Simulation summary

A15 V3Si by PBE+D3 → lattice parameter a 4.634 Å; vs experimental value: a = 4.722 Å (A15)
Er3Al5O12 garnet by LAK → lattice parameter a 12.005 Å; vs experimental value: a = 11.98 Å (garnet)
orthorhombic CsPbBr3 [Pnma] by HSE06+D3 → formation energy from the elements -1.43 eV atom⁻¹
ZnCr2Se4 [Fd-3m] by optB88-vdW → lattice parameter a 10.586 Å; vs experimental value: a = 10.497 Å (spinel)